Calculated properties

r²SCAN gives AuIn2SbTe2 in I-4m2 (lattice fixed to that of AgIn2SbTe2) a computed band gap of 0.00 eV. HSE06 gives HfTaGaC in P-3m1 a computed band gap of 0.00 eV. HSE06 predicts that LaLuCo2Si2 in Imma (remark: doubtful) has a computed band gap of 0.30 eV. MS1 gives BaAg2SiSe2S2 in Fmm2 a computed band gap of 1.02 eV. HSEsol predicts that ordered SnW0.5Mo0.5S4 in P3m1 has a computed band gap of 0.24 eV. PBEsol predicts that CrSnO2 in P63/mmc (+1.5% biaxial strain in the (11-20) plane) has a computed band gap of 0.00 eV. HSE06 gives Hf3ZnCd2Ga6 in C2/m a computed band gap of 0.00 eV. AM05 predicts that Cu2HgSnSe2Te2 in Fmm2 has a computed band gap of 0.00 eV. HISS+SOC gives W4Nb3Mo in Cm a computed band gap of 0.00 eV. GW (G₀W₀@r2SCAN) gives SrPb3Ga4O10 in P1 a computed band gap of 2.87 eV. HSE06 predicts that ZnPbP2 in P-4m2 (lattice fixed to that of ZnSnP2) has a computed band gap of 0.38 eV. LDA gives W3MoS4Te4 in P3m1 a computed band gap of 0.00 eV. PBEsol predicts that CaMgAu2 in C2/m has a computed band gap of 0.00 eV. PBEsol predicts that MoCu2Al in P4mm has a computed band gap of 0.00 eV. DD-RSH-CAM predicts that Rb2LiYF6 in Fm-3m has a computed band gap of 13.21 eV. HSE06 predicts that ordered Sc0.5In0.25Ga0.25N in P4mm has a computed band gap of 1.42 eV.